Simulation summary

Calculations on Sr2(SO3)(SO4) (Cm) with r2SCAN (remark: signs depend on the cell's orientation) yield an e11 component of the piezoelectric stress tensor of 0.10 C/m2, an e12 component of the piezoelectric stress tensor of 0.02 C/m2, an e13 component of the piezoelectric stress tensor of 0.05 C/m2, an e15 component of the piezoelectric stress tensor of -0.05 C/m2, an e24 component of the piezoelectric stress tensor of -0.15 C/m2 and an e26 component of the piezoelectric stress tensor of 0.06 C/m2.
Calculations on monoclinic SrZrSi2O7 (C2) with r2SCAN (remark: signs depend on the cell's orientation) yield an e34 component of the piezoelectric stress tensor of -0.73 C/m2 and an e36 component of the piezoelectric stress tensor of -0.20 C/m2.
Calculations on monoclinic Zr2Se3S3 (Pm) with r2SCAN+rVV10 and r2SCAN (remark: signs depend on the cell's orientation) yield an e31 component of the piezoelectric stress tensor of 0.02 C/m2, an e32 component of the piezoelectric stress tensor of 0.02 C/m2, an e33 component of the piezoelectric stress tensor of 0.04 C/m2 and an e35 component of the piezoelectric stress tensor of 0.00 C/m2.
With r2SCAN, we obtain for monoclinic LiSrB3S6 (Cc) (remark: signs depend on the cell's orientation) an e11 component of the piezoelectric stress tensor of 0.08 C/m2, an e12 component of the piezoelectric stress tensor of -0.21 C/m2, an e13 component of the piezoelectric stress tensor of 0.00 C/m2, an e15 component of the piezoelectric stress tensor of 0.00 C/m2, an e24 component of the piezoelectric stress tensor of 0.02 C/m2 and an e26 component of the piezoelectric stress tensor of -0.11 C/m2.